Computed values

When substitutional Mg on the Bi site (Mg$_{Bi}$) in cubic Bi$_{2}$Pd (Fm$\bar{3}$m) (substituted fraction x = 1/16) is calculated with HSE06 hybrid DFT (remark: doubtful), the substitutional energy is -0.46 eV.
When N substituting for O (site 1 of 2) in Mn2InTaO6 (R3) (1 in 24) is calculated with r²SCAN+rVV10 (remark: doubtful: it includes the strain energy of another functional's geometry), the substitutional energy is 3.43 eV.
When Sn substituting for Pb in K2PbSeTe (P-1) (1 in 6) is calculated with BEEF-vdW (remark: doubtful: it includes the strain energy of another functional's geometry), the substitutional energy is -0.04 eV.
When substitutional Ge on the Bi site (Ge$_{Bi}$) in triclinic BiSe$_{4}$Te (P$\bar{1}$) (substituted fraction x = 1/6) is calculated with r²SCAN+D3(BJ), the substitutional energy is 0.10 eV.
We ran r2SCAN meta-GGA on substitutional Cr on the Si site (Cr$_{Si}$) (site 3 of 4) in monoclinic N$_{4}$Si$_{2}$Sn (Pm) (substituted fraction x = 1/8) and found that its substitutional energy is 2.88 eV.
When Sb substituting for Te in 1T-HfTe2 (P-3m1) (1 in 18) is calculated with rVV10, the substitutional energy is 1.22 eV.
We ran r2SCAN meta-GGA on substitutional Al on the Ge site (Al$_{Ge}$) in tetragonal GeIr$_{2}$LaSn (P4/nmm) (substituted fraction x = 1/8) and found that its substitutional energy is -0.18 eV.
When substitutional Ca on the La site (Ca$_{La}$) in anti-ThCr2Si2-type BiLa$_{2}$O$_{2}$ (substituted fraction x = 1/10) is calculated with PET-MAD-S 1.6 (machine-learned potential), the substitutional energy is 1.16 eV.
When substitutional Pb on the Cu site (Pb$_{Cu}$) in 2H delafossite AlCuO$_{2}$ (substituted fraction x = 1/8) is calculated with r2SCAN meta-GGA, the substitutional energy is 1.59 eV.
When substitutional Cu on the Au site (Cu$_{Au}$) in cubic AlAu$_{2}$Zr$_{3}$ (Fd$\bar{3}$m) (substituted fraction x = 1/8) is calculated with DFT (PBEsol), the substitutional energy is 0.72 eV.
We ran r²SCAN+rVV10+SOC on substitutional Se on the P site (Se$_{P}$) (next to 1 Al and 3 In) in monoclinic AlIn$_{3}$P$_{2}$Sb$_{2}$ (Pm) (substituted fraction x = 1/8) (remark: doubtful: it includes the strain energy of another functional's geometry) and found that its substitutional energy is 0.37 eV.
When substitutional Ge on the Si site (Ge$_{Si}$) (next to 3 Si, 5 Ta and 2 V) in monoclinic Si$_{5}$Ta$_{4}$V$_{2}$ (C2/c) (substituted fraction x = 1/20) is calculated with DFT-LDA (remark: doubtful: it includes the strain energy of another functional's geometry), the substitutional energy is 0.62 eV.